Simulation summary

Fe2Co2Al (R-3m)
functional: r2SCAN+SOC
magnetic anisotropy energy: 0.068 meV per magnetic atom

barium rhodium iridium boride (Ba2Rh3Ir2B4) (Fmmm), 193Ir Mössbauer spectrum
functional: r2SCAN meta-GGA
quadrupole splitting (Ir): 5.31 mm/s
field gradient Vzz (Ir): 34.4 ×10²¹ V/m²
field gradient's asymmetry (Ir): 0.05

magnesium manganese telluride (MgMn3Te4) (P-4m2)
functional: r2SCAN+rVV10
rms displacement along one axis at 298 K (Mg): 0.153 Å
rms displacement along one axis at 298 K (Mn): 0.150 Å
rms displacement along one axis at 298 K (Te): 0.141 Å

Ni9IrPt2 intermetallic (P4/mmm), 193Ir Mössbauer spectrum
functional: r2SCAN meta-GGA
quadrupole splitting (Ir): -0.17 mm/s
field gradient Vzz (Ir): -1.10 ×10²¹ V/m²
field gradient's asymmetry (Ir): 0.00

interface between TiN (001) and B-terminated ZrB2 (0001) (aluminium diboride structure)
functional: r2SCAN+rVV10
contact angle: 61 degrees

MgPdAuZn intermetallic (Pmmm), 197Au Mössbauer spectrum
functional: r2SCAN meta-GGA
quadrupole splitting (Au): 1.47 mm/s
field gradient Vzz (Au): 13.6 ×10²¹ V/m²
field gradient's asymmetry (Au): 0.33

Sn2Sb2Te5 (P-3m1), electrons
functional: r2SCAN+SOC
remark: The undoped crystal's own electrons and holes change the coefficient by 10 μV/K or more up to 10¹⁸ per cm³ at 300 K, up to 10¹⁹ at 600 K and up to 10²⁰ at 900 K, and the second set's often at heavier doping and lower temperature too. Those values, of which some even have their sign reversed, hang on the gap, and on giving electrons and holes the same relaxation time. r2SCAN usually makes a gap too narrow. HSE06 gives these bands a gap of 0.15 eV
Seebeck coefficient at 900 K (doping 1e+19 per cm³): 83 μV/K
Seebeck coefficient at 900 K (doping 1e+20 per cm³): -142 μV/K
Seebeck coefficient at 900 K (doping 1e+21 per cm³): -130 μV/K

rhombohedral perovskite LaAlO3, N–Si complex (N_O–Si_Al)
functional: HSE06 hybrid DFT
binding energy (positive if they attract) (Fermi level at mid-gap): 0.49 eV
binding energy (positive if they attract) (Fermi level at the conduction band's bottom): 0.49 eV

Cs3Ru2OCl10 (I4/mmm)
functional: r2SCAN meta-GGA
Neel temperature: 38 K

cesium rubidium zinc fluoride (Cs2RbZnF6) (Fm-3m)
functional: r2SCAN meta-GGA
Curie temperature: 64 K
mean field temperature: 86 K
Curie Weiss temperature: 86 K
magnon bandwidth: 92 meV
spin wave stiffness: 589 meV Å²
exchange stiffness: 1.2 pJ/m

ordered CdSnSb1.5P0.5 (C2)
functional: r2SCAN+rVV10
rms displacement along one axis at 298 K (Cd): 0.143 Å
rms displacement along one axis at 298 K (Sn): 0.115 Å
rms displacement along one axis at 298 K (Sb): 0.119 Å
rms displacement along one axis at 298 K (P): 0.114 Å

calcium iridium oxide (Ca2Ir3O8) (R-3m), 193Ir Mössbauer spectrum
functional: r2SCAN meta-GGA
quadrupole splitting (Ir): 2.15 mm/s
field gradient Vzz (Ir): 13.9 ×10²¹ V/m²
field gradient's asymmetry (Ir): 0.15

strontium zinc plutonium nitride (SrZnPu2N4) (Cmcm)
functional: r2SCAN meta-GGA
volume: 15.0 Å³ per atom

La3FeGa5 (P-62m)
functional: r2SCAN meta-GGA
mean spins with what they induce (Fe): 2.25 μB

Y3O (R-3c)
functional: r2SCAN meta-GGA
field gradient's asymmetry (O): 0.00

HgGaPaBr6 (P-31c)
functional: r2SCAN+rVV10
field gradient Vzz (Hg): 0.80 ×10²¹ V/m²
field gradient's asymmetry (Hg): 0.00
quadrupole coupling size (Hg): 7.49 MHz
highest NQR line (Hg): 3.74 MHz

cobalt tin selenide (Co4SnSe8) (F-43m)
functional: r2SCAN meta-GGA
hole polaron mass: 5.9 m_e

cesium gold uranium iodide (CsAu2UI8) (C2/m), 197Au Mössbauer spectrum
functional: r2SCAN+rVV10
quadrupole splitting (Au): -3.62 mm/s
field gradient Vzz (Au): -34.0 ×10²¹ V/m²
field gradient's asymmetry (Au): 0.13

K3(CO3)F (R-3c), F-on-O antisite, in the growth limit that most favours this defect
functional: r2SCAN with HSE06 band edges
formation energy with Fermi level at valence band top (charge +1): -0.93 eV

nickel platinum antimonide (Ni9Pt2Sb) (P4/mmm)
functional: r2SCAN+SOC
orbital moments (spins along a, Pt): 0.098 μB

ordered AgIn0.5Al0.5O2 (P-3m1)
functional: GW (G₀W₀@r2SCAN)
calculated band gap: 2.40 eV

iron ruthenium aluminum silicide (FeRuAlSi) (F-43m)
functional: r2SCAN+SOC
orbital moments (spins along [1 −1 1], Fe): 0.011 μB
orbital moments (spins along [110], Fe): 0.014 μB

quadruple perovskite CaCu3Mn4O12
functional: r2SCAN meta-GGA
spin wave stiffness: 152 meV Å²
exchange stiffness: 2.9 pJ/m

Ir(SH)Se (P3m1), 193Ir Mössbauer spectrum
functional: r2SCAN+rVV10
quadrupole splitting (Ir): 2.06 mm/s
field gradient Vzz (Ir): 13.3 ×10²¹ V/m²
field gradient's asymmetry (Ir): 0.00

Sr8AsN4 (F-43m)
functional: r2SCAN+rVV10
nearest neighbours (Sr–N): 2.61 Å
nearest neighbours (Sr–As): 2.85 Å

Ba2RhZn intermetallic (P6_3/mmc)
functional: r2SCAN+rVV10
field gradient Vzz (Zn): 7.88 ×10²¹ V/m²
quadrupole coupling size (Zn): 23.3 MHz
highest NQR line (Zn): 6.98 MHz

Ba5Sb2O2 (P4/mmm)
functional: r2SCAN+SOC
remark: The undoped crystal's own electrons and holes change the coefficient by 10 μV/K or more up to 10¹⁸ per cm³ at 600 K and up to 10¹⁹ at 900 K, and the second set's often at heavier doping and lower temperature too. Those values hang on the gap, and on giving electrons and holes the same relaxation time. r2SCAN usually makes a gap too narrow. HSE06 gives these bands a gap of 0.68 eV
undoped Seebeck coefficient (300 K): 12 μV/K

NiPd6Al intermetallic (Cmmm)
functional: r2SCAN+SOC
orbital moments (spins along [1 −0.02 0], Ni): 0.072 μB

La2AlGe (Amm2)
functional: r2SCAN meta-GGA
nearest neighbours (Al–Ge): 2.62 Å
nearest neighbours (La–Ge): 3.23 Å
nearest neighbours (La–Al): 3.24 Å

In6TeO12 (R-3), interstitial O, in the growth that favours it most
functional: r2SCAN with HSE06 band edges
formation energy with Fermi level at valence band top (charge +2): 1.06 eV

potassium silver iridium fluoride (KAg2IrF8) (P2/m)
functional: r2SCAN meta-GGA
sizes of spin moments (with spin-orbit coupling, Ir): 0.30 μB
net spin moment (with spin-orbit coupling): 1.45 μB per formula unit

barium lanthanum titanium oxide (BaLa3Ti4O12) (P1)
functional: r2SCAN+U
formation energy: -3.53 eV per atom